Computed values

Formula, Case, Theory, Remark, C_Q(⁷¹Ga) [MHz]
amorphous InGaZnO4 (a-InGaZnO4), "Ga atom (bonded to 4 O; 2.64 Å from the defect) at interstitial H (charge +1; as a hydroxyl; nearest metals Ga at 2.5 Å, Ga at 2.6 Å, In at 2.6 Å, Ga at 2.9 Å and Zn at 3.1 Å)", LAK on r2SCAN geometries, such values missed their lab check; a learned potential made the glass, 19.1